Calculated properties

compound  space group  system  theory  remark  highest zone-center phonon frequency [cm⁻¹]
MgHg4STe4  I-4m2  +1.5% biaxial strain in the (001) plane  N12  without LO-TO splitting  256
Fe3CoB2  No. 42  -  DFT (r2SCAN)  without LO-TO splitting  580
ZnTa2O6  No. 136  -1.5% uniaxial strain along [001]  DFT (PBEsol)  without LO-TO splitting  876
Zn2SnSiN4  No. 82  -2% biaxial strain in the (001) plane  r²SCAN+D3(BJ)  without LO-TO splitting  822